Calculated properties

* LaMnCoGe2 in I-4m2: r2SCAN ΔHf -0.58 eV per atom
* NaW2O6 in I4mm, No. 107: r2SCAN+U ΔHf -2.15 eV per atom
* Hf4CoNi in I422, No. 97: r2SCAN ΔHf -0.26 eV per atom
* Li3NbS4 in P-43m, No. 215: r2SCAN ΔHf -1.30 eV per atom
* ZrTiCu2 in P3m1, No. 156: PBE ΔHf -0.11 eV per atom
* MnH2 in I4/mmm, No. 139: r2SCAN ΔHf -0.04 eV per atom
* LuTaO4 in Cmc21: HSE06 ΔHf -3.26 eV per atom
* LiCoSb in F-43m: r2SCAN ΔHf -0.10 eV per atom
* La2CCl2 in R-3m, No. 166: r2SCAN+rVV10 ΔHf -1.68 eV per atom
* Zr4Ir7Ge6 in Im-3m, No. 229: PBE ΔHf -0.77 eV per atom
* Li7P5 in P-43m: LAK ΔHf -0.59 eV per atom
* La3Ni2Si2B12 in I4/mmm, No. 139: r2SCAN ΔHf -0.65 eV per atom
* UOs2Si2 in I4/mmm: r2SCAN ΔHf -0.68 eV per atom
* MoReCl7 in P1, No. 1: r2SCAN+U ΔHf -0.96 eV per atom
* KNaAs2Te2O12 in P312, No. 149: r2SCAN+rVV10 ΔHf -1.45 eV per atom
* Sc2InCl5F2 in P2/m, No. 10: r2SCAN+rVV10 ΔHf -2.66 eV per atom